First-principles data

Sn(NMe2)4 adsorbed on bare Co(0001), coverage 0.68 per nm², intact; vdW-DF2 (remark: at best metastable, as a reacted form is lower in r2SCAN+rVV10); shortest bond from adsorbate N to surface Co 2.35 Å